## SnAg3, (0001)-oriented slab, ~7 Å thick
LDA results
remark: doubtful
DOS near EF (about ±0.2 eV): 0.322 states/eV per atom

## rhombohedral RuTi4(11-20) surface (R-3m, No. 166), 6.6 Å thick film
r2SCAN results
DOS near EF (about ±0.2 eV): 1.397 states/eV per atom

## orthorhombic In2PdZr(001) surface (Cmcm, No. 63), 3.5 Å thick film
optB88-vdW results
DOS near EF (about ±0.2 eV): 1.649 states/eV per atom

## cubic W3V(110) surface (Fm-3m, No. 225), 8.8 Å thick film
LDA results
remark: doubtful
DOS near EF (about ±0.2 eV): 0.673 states/eV per atom

## orthorhombic NiPuC2(010) surface (Amm2, No. 38), 9.0 Å thick film
PBEsol results
DOS near EF (about ±0.2 eV): 1.821 states/eV per atom
spin polarisation of the electronic states near the Fermi level: 79.25 %
maximum site-projected spin moment: 4.592 μ_B

## tetragonal Ir2BaAs2 (I4/mmm, No. 139)
MS-PBEl results
DOS near EF (about ±0.2 eV): 0.530 states/eV per atom

## HfTa2Mn3 (P4/mmm), (110) surface, 6.5 Å film
PBEsol results
DOS near EF (about ±0.2 eV): 1.022 states/eV per atom
spin polarisation of the electronic states near the Fermi level: -45.45 %
maximum site-projected spin moment: 1.737 μ_B

## hexagonal Sn2FeY6(10-10) surface (P-62m, No. 189), 7.0 Å thick film
PBEsol results
DOS near EF (about ±0.2 eV): 1.071 states/eV per atom
spin polarisation of the electronic states near the Fermi level: -0.84 %

## orthorhombic PtTiGe2 (Pmc2_1, No. 26)
LDA results
DOS near EF (about ±0.2 eV): 0.581 states/eV per atom

## AlCu4, (110)-oriented slab, ~12 Å thick ({210} of the parent cubic lattice), outermost Cu replaced by Pt
HSE06 results
DOS near EF (about ±0.2 eV): 0.246 states/eV per atom

## ZrPdSb2, (100)-oriented slab, with a thickness of about 8 Å, orientation given in the ordered crystal's own axes
r2SCAN results
DOS near EF (about ±0.2 eV): 0.643 states/eV per atom

## Al5V, (10-10)-oriented slab, t_film ≈ 13 Å, surface ∥ parent {11-20}_hex, In replacing the outermost Al
HSE06 results
DOS near EF (about ±0.2 eV): 0.331 states/eV per atom
spin polarisation of the electronic states near the Fermi level: -23.98 %
maximum site-projected spin moment: 2.705 μ_B

## hexagonal HfSi2(0001) surface (P6_222, No. 180), 11.3 Å thick film
MS-B86bl results
remark: doubtful
DOS near EF (about ±0.2 eV): 0.387 states/eV per atom

## tetragonal Sn2In4Au3(100) surface (I-4m2, No. 119), 9.3 Å thick film
PBEsol+D3(BJ) results
DOS near EF (about ±0.2 eV): 0.425 states/eV per atom

## hexagonal Rh2Sr(10-10) surface (P6_3/mmc, No. 194), 9.3 Å thick film
r²SCAN-L results
DOS near EF (about ±0.2 eV): 1.108 states/eV per atom

## tetragonal PdCoLaP2(110) surface (P4/nmm, No. 129), 6.2 Å thick film
HSE06 results
DOS near EF (about ±0.2 eV): 0.396 states/eV per atom